First-principles data

r2SCAN+rVV10 gives indium vanadium telluride (InVTe₃) (#62) a ΔE_f of -0.5 eV per atom. r2SCAN+rVV10 gives AsSe₂ (#5) a ΔE_f of -0.1 eV per atom. r2SCAN+rVV10 gives Fe₂ScSbS₅ (#2) a ΔE_f of -0.9 eV per atom. r2SCAN+rVV10 gives Au₅SbS₄ (#9) a ΔE_f of -0.1 eV per atom. r2SCAN+rVV10 gives GeTa₄W₄S₁₆ (#12) (treated as non-magnetic) a ΔE_f of -1.0 eV per atom. r2SCAN predicts that manganese cobalt germanide (Mn₆CoGe) (#38) has a ΔE_f of -0.1 eV per atom. r2SCAN predicts that calcium manganese germanide (CaMn₃Ge) (#129) has a ΔE_f of -0.3 eV per atom. r2SCAN gives lithium zirconium sulfide (LiZr₂S₃) (#144) a ΔE_f of -1.8 eV per atom.